r2SCAN gives Np-237 Moessbauer spectrometry of NpZr3N6 (space group R-3) a ⟨δ⟩ relative to NpAl2 of -57 mm/s.
r2SCAN+rVV10 predicts that Np-237 Moessbauer spectrometry of Np2H2BrCl3 (space group Pm) has a ⟨δ⟩ relative to NpAl2 of 29 mm/s.
r2SCAN predicts that Np-237 Moessbauer spectrometry of Np2ONS (space group P3m1) has a ⟨δ⟩ relative to NpAl2 of 6 mm/s.
r2SCAN+rVV10 gives Np-237 Moessbauer spectrometry of Li2TlNp3Se6 (space group C2/m) a ⟨δ⟩ relative to NpAl2 of 23 mm/s.
r2SCAN predicts that Np-237 Moessbauer spectrometry of NiNp3O10 (space group P-1) has a ⟨δ⟩ relative to NpAl2 of -52 mm/s.
r2SCAN+rVV10 predicts that Np-237 Moessbauer spectrometry of Rb2NaNp3S8 (space group Pc) has a ⟨δ⟩ relative to NpAl2 of -8 mm/s.
r2SCAN predicts that Np-237 Moessbauer spectrometry of Ca3NpO6 (space group R-3) has a ⟨δ⟩ relative to NpAl2 of -63 mm/s.
r2SCAN+rVV10 gives Np-237 Moessbauer spectrometry of Tl2AgNp3S8 (space group Cm) a ⟨δ⟩ relative to NpAl2 of -5 mm/s.